| Crystal | Case | Theory | Remark | Lowest segregation energy, referenced to a substitutional site in bulk CuAl2 (negative values favour segregation) [eV] |
|---|---|---|---|---|
| Mg-for-Al substitution at the Σ5 (310)[001] STGB of θ-CuAl2 | solute concentration at the boundary of 1 atom/0.91 nm² | RPBE | not checked against measurements | -0.36 |